Simulation summary

[PBE] trigonal SnSi5C3Ge3 (No. 156), substitutional Al on the Si site (Al(Si)) (site 1 of 5), 6.67% Al: density of states N(E) averaged over approximately E_F ± 0.4 eV = 0.136 states/eV per atom
[r2SCAN] monoclinic tungsten molybdenum nitride W6MoN7 (No. 8), neutral W-site vacancy (V(W)) (site 3 of 6), 42-atom cell: density of states N(E) averaged over approximately E_F ± 0.4 eV = 0.424 states/eV per atom
[SevenNet-l3i5 (machine-learned potential)] In3GaN4 (Cm): formation energy = -0.07 eV/atom
[PBE] CuPt-ordered GaP0.5As0.5 (No. 160), neutral Ga-site vacancy (V(Ga)) (next to 1 As and 3 P), 28-atom cell: calculated largest E_g near the Fermi energy = 1.144 eV, calculated energy gap between occupied and unoccupied states = 0.000 eV [measured: undoped GaP0.5As0.5 (alloy, F-43m): band gap 2.05 eV]
[WC] C11b CuZr2: density of states N(E) averaged over approximately E_F ± 0.2 eV = 0.642 states/eV per atom, average band velocity magnitude at E_F = 3.934 10⁵ m/s
[PBEsol] CrSn2 (P6422): lattice parameter along the a axis = 5.248 angstrom, length of lattice vector c = 7.441 angstrom, calculated density = 8.123 g/cc, mean distance to the closest neighbouring atom = 2.895 angstrom, shortest interatomic distance = 2.895 angstrom
[PBE] rhombohedral Hf3Si3N8 (No. 146): hole effective mass (harmonic mean over directions) = 1.589 m_e
[PET-OMAD-S (machine-learned potential)] rhombohedral ordered In0.5GaAl0.5Se3 (No. 146), neutral native Ga interstitial (Ga(i)), 30-atom cell, from the pure elements: formation enthalpy = -0.42 eV
[r2SCAN] tetragonal calcium magnesium hafnium phosphide CaMgHf2P4 (No. 123), neutral Ca-on-Hf antisite (Ca(Hf)), 64-atom cell: avg. 1NN radial relaxation around the defect (+ outward, − inward) = 0.141 angstrom, maximum host-atom displacement = 0.212 angstrom
[PBE] N-phase sodium niobate, (11-20) facet, 10.8 Å film: E_vac − E_VBM = 6.53 eV
[SevenNet-0 (machine-learned potential)] orthorhombic BC2N (No. 17), neutral C-site vacancy (V(C)) (next to 2 C and 2 N), under -0.8% of biaxial strain in the (010) plane, 64-atom cell, from the pure elements: formation enthalpy = 4.06 eV
[PET-OMAD-S (machine-learned potential)] orthorhombic ordered HgS0.25Te0.75 (No. 25), neutral Te-on-S antisite (Te(S)), 32-atom cell, from the pure elements: formation enthalpy = 0.05 eV
[rev-vdW-DF2] NbWS2Te2 (P-6m2): formation energy = -0.58 eV/atom
[LDA] rhombohedral LiSbSn2O6 (No. 146), neutral Sn-site vacancy (V(Sn)) (site 1 of 2), 30-atom cell, from the pure elements (remark: doubtful: it includes the strain energy of another functional's geometry): formation enthalpy = 4.65 eV
[r2SCAN] orthorhombic ordered Ta0.125Nb0.875N (No. 25): density of states N(E) averaged over approximately E_F ± 0.4 eV = 0.175 states/eV per atom
[PBE] TlBiTe2, (11-20) film, about 11 Å thick, with Sc for the outermost Bi: EA = 3.94 eV